O-vacancy defect near the interface between Al<sub>2</sub>O<sub>3</sub> and Ge(001), 0.4 Å into the amorphous Al2O3 from interface 1, the upper (001) face of Ge against Al2O3, total charge +1, reaction: H in the O vacancy → the vacancy + H on a nearby anion by HISS + transition-state theory with a kT/h prefactor (remark: one path at one site in one model; an end point may not be fully relaxed; may include a change elsewhere in the stack; more than one step, with one saddle converged; not checked against measurements) -> log₁₀ of the forward reaction rate (s⁻¹) including zero-point energy at 125 °C -9.6, log₁₀ of the forward reaction rate (s⁻¹) including zero-point energy at 400 °C -0.2
ZnTe (zinc telluride), N<sub>i</sub> by r2SCAN+rVV10 with HSE06 band edges (remark: a lower state may be missing; spin-orbit coupling matters here, and is left out) -> donor level (+/0) above E<sub>v</sub> 0.35 eV, donor level (+/0) below E<sub>c</sub> 1.98 eV, acceptor level (0/−) above E<sub>v</sub> 1.03 eV, acceptor level (0/−) below E<sub>c</sub> 1.29 eV
cyclic adsorbate cyclo[CH<sub>2</sub>CH<sub>2</sub>CH<sub>2</sub>CH<sub>2</sub>CH<sub>2</sub>CH<sub>2</sub>CH<sub>2</sub>CH] on a Ru(0001) slab by rev-vdW-DF2 (remark: this method missed its lab check) -> ΔE<sub>form</sub> (ref. CH<sub>4</sub>(g) and H<sub>2</sub>(g)) 5.08 eV
NH<sub>2</sub>- and NH-terminated a-Si<sub>3</sub>N<sub>4</sub> (rearranged structure), one impact of a neutral 25 eV Ar atom, incident along the normal, aimed at a point 0.1 Å from the highest Si atom, on a line that passes 0.60 Å from H 0.7 Å above the top and 0.66 Å from N at the top, slab at 0 K, depths below the host's highest atom, negative above it by r2SCAN molecular dynamics (remark: one trajectory, not a mean; a learned potential made the glass) -> distance from the projectile to the nearest atom at 36.8 fs 2.36 Å, distance from the projectile to the nearest atom at 50.7 fs 2.11 Å, distance from the projectile to the nearest atom at 80.8 fs 2.53 Å, distance from the projectile to the nearest atom at 108.7 fs 2.57 Å, distance from the projectile to the nearest atom at 153.9 fs 2.85 Å, distance from the projectile to the nearest atom at 174.7 fs 3.50 Å
As on Ga's site with added H near the interface of Al2O3 on As-terminated In0.5Ga0.5As(001), 8.3 Å into the In0.5Ga0.5As from interface 1, the upper As-terminated (001) face of In0.5Ga0.5As against Al2O3 by HISS (remark: one site in one model; the passivant doesn't stay bonded at the defect; not checked against measurements) -> E<sub>b</sub>(H) at constant q = +1 (vs. free H atom, E<sub>b</sub> > 0 means bound) 2.18 eV, binding energy relative to an isolated H atom (positive if bound) with the Fermi level at the valence band maximum of In<sub>0.5</sub>Ga<sub>0.5</sub>As 1.80 eV, binding energy relative to an isolated H atom with the Fermi level at midgap of In<sub>0.5</sub>Ga<sub>0.5</sub>As (positive = bound) 2.18 eV, E<sub>b</sub> vs. free H atom (E<sub>F</sub> = E<sub>c</sub> of In<sub>0.5</sub>Ga<sub>0.5</sub>As, > 0 if bound) 1.99 eV
WF<sub>3</sub>Cl<sub>2</sub>⁺ formation from gas-phase WF<sub>4</sub>Cl<sub>2</sub> (e⁻ + WF<sub>4</sub>Cl<sub>2</sub> → WF<sub>3</sub>Cl<sub>2</sub>⁺ + F + 2e⁻) by ωB97M-V//ωB97X-D3(BJ) (remark: not checked against measurements) -> thermochemical reaction threshold ΔE(0 K) 13.14 eV
diffusion of the Si vacancy in bulk tetragonal MoSi2 by RPBE+D4 (remark: the same calculation in r2SCAN missed its lab check) -> migration activation energy 0.63 eV
H<sub>2</sub>O on F-precovered Mo(110) (10.7 F/nm²), 1.12 nm² cell by rev-vdW-DF2 (remark: the layer has a lower arrangement that the search missed) -> Bader net charge Q<sub>ads</sub> 0.07 e, work function shift upon adsorption -0.41 eV, highest-frequency harmonic mode of the adsorbate 3466 cm⁻¹
amorphous InGaZnO<sub>4</sub> with a low mass density of 5.53 g cm⁻³, O atom (bonded to 1 In, 1 Ga and 2 Zn; 2.84 Å from the defect) at interstitial H (charge +1; as a hydroxyl; nearest metals Zn at 2.4 Å, Ga at 2.5 Å, Ga at 2.5 Å, In at 2.6 Å and In at 3.0 Å) by LAK on r2SCAN geometries (remark: such values missed their lab check; a learned potential made the glass) -> ¹⁷O quadrupole coupling constant (C_Q) 1.81 MHz
amorphous SiO2 with 4.1 Si-CH3 per nm², band of the rock of CH3 bonded to Si (mixed with the motion of the slab's own bonds; the higher in wavenumber of 2 such; 11 modes per cell), 1.5 nm² cell by GGA-PBEsol (remark: not checked against measurements; one small patch, and a learned potential made the glass; less sure, as it couples to atoms that were held) -> I<sub>IR</sub> per cell (E ⊥ surface) 150 km/mol
gas-phase dissociative electron attachment e⁻ + Me2SO → CH3SO⁻ + CH3, parent molecule: dimethyl sulfoxide by ωB97M-V//ωB97X-D3(BJ) (remark: not checked against measurements) -> thermochemical reaction threshold ΔE(0 K) 1.25 eV
electron-induced dipolar dissociation of gaseous C<sub>2</sub>F<sub>3</sub>I into F⁻ and rearranged CFICF⁺, parent molecule: trifluoroiodoethylene by PBE0-D3(BJ)//ωB97X-D3(BJ) (remark: not checked against measurements) -> thermochemical reaction threshold ΔE(0 K) 10.99 eV
the gas-phase reaction LaCp3 + HF → LaCp2F + CpH by ωB97M(2)//PBE0-D3(BJ) (remark: not checked against measurements) -> enthalpy of reaction at 298 K -1.3 kJ/mol
amorphous In-Ga-Zn-O (In:Ga:Zn = 4:2:3), O atom (bonded to 4 In; to 3 In and 1 Zn without the defect; 3.96 Å from the defect) at an O vacancy holding two H (charge +2; as one H on metal and a hydroxyl; the missing O was bonded to 2 In and 2 Ga; nearest metals Ga at 1.8 Å, Ga at 2.2 Å, In at 2.4 Å, In at 2.5 Å and Zn at 3.5 Å) by HSE06 on r2SCAN geometries (remark: such values missed their lab check; a learned potential made the glass) -> ¹⁷O quadrupole coupling constant (C_Q) -2.45 MHz
C_Se in free-standing puckered monolayer SnSe by dielectric-dependent range-separated hybrid r2SCAN -> highest stable charge state 2 e, lower limit of the stable charge-state range -2 e
Ti_Si defect 1.6 Å beneath the Ni/Si-terminated (010) surface of NiSi, axes b < a < c by rev-vdW-DF2 -> height of Ti relative to the top atomic plane of the clean surface -1.50 Å, Ti offset from the lattice site 0.36 Å, distance from the titanium atom to its nearest nickel neighbor 2.34 Å, distance from the titanium atom to its nearest silicon neighbor 2.70 Å, partial charge on Ti from Bader analysis 1.28 e, maximum host-atom displacement 0.38 Å